DFT results

YCoSn [Pnma]
functional: r2SCAN meta-GGA
magnetisation: 0.00 T
size of the spin polarisation at Fermi level: 0.00 %
lead of parallel spins over the best other order: -55 meV per magnetic atom

YFeCo3B [No. 191]
functional: r2SCAN meta-GGA
magnetisation: 0.00 T
size of the spin polarisation at Fermi level: 0.00 %
lead of parallel spins over the best other order: -8 meV per magnetic atom
measured: saturation moment per atom 0.717 μB

MnPdAs [P-62m]
functional: r2SCAN meta-GGA
remark: the magnetic order is undecided
magnetisation: 0.98 T
size of the spin polarisation at Fermi level: 75 %
lead of parallel spins over the best other order: 4 meV per magnetic atom